BaZn2Sb2(010) surface (Pnma, No. 62), film thickness 4.5 Å
functional: r²SCAN
mean NN distance: 2.773 Å
film thickness measured between the outermost atomic centers: 2.859 Å
shortest interatomic contact: 2.627 Å